DFT results

Formula, Symmetry, Functional, Span between the two doping limits [eV]
chalcopyrite LiInTe2, -, "derived from HSE06, and from the study of doping limits (r2SCAN+rVV10, against HSE06's band edges)", 1.48
Zn2GeSe4, I-4, "derived from HSE06, and from the study of doping limits (r2SCAN+rVV10, against HSE06's band edges)", 1.48